A Ca atom occupying a Hf lattice site adjacent to a N atom occupying an O lattice site (CaHf–NO) in monoclinic hafnia (P21/c, No. 14) was studied in PBE0 (remark: the host may rearrange around Ca_Hf–N_O(+4); Ca_Hf–N_O(+4) may not be converged; the host may rearrange around Ca_Hf(0)), where its binding energy E_b (isolated defects minus complex) for Ca_Hf[0] + N_O[4+] ⇌ (Ca_Hf-N_O)[4+] equals 1.85 eV.